With r²SCAN+rVV10, we obtain for the (210) surface of Ga4SbAs3 (P-43m) (ending in half a plane of Ga over Ga and 2 As, from the bulk band edges) an EA of 4.39 eV.
With r²SCAN+rVV10, we obtain for the (001) surface of botallackite (dicopper chloride trihydroxide) (terminated by Cl over H, from the bulk band edges) an EA of 4.62 eV.